Computed values

crystal	space group	case	method	remark	phonon frequency (below which 50% of the heat is carried) [THz]	phonon mean free path (below which 50% of the heat is carried) [nm]
boron nitride (BN)	F-43m	Fe replacing B, charge state +1, free-carrier scattering neglected, defect concentration 1 × 10²⁰ cm⁻³, T = 300 K, RTA	PBEsol (partly with r2SCAN force constants) + T-matrix and Boltzmann transport	the same calculation in r2SCAN missed its lab check on dopants that give free carriers; the defect's scattering is probably a little low; from a small supercell, whose images affect the defect strongly	11	110
gallium arsenide (GaAs)	-	O interstitial, charge state -2, free-carrier scattering neglected, defect concentration 1 × 10²⁰ cm⁻³, T = 300 K, RTA	PBEsol (partly with r2SCAN force constants) + T-matrix and Boltzmann transport	the same calculation in r2SCAN missed its lab check on dopants that give free carriers; the defect's scattering is probably a little low	1.2	300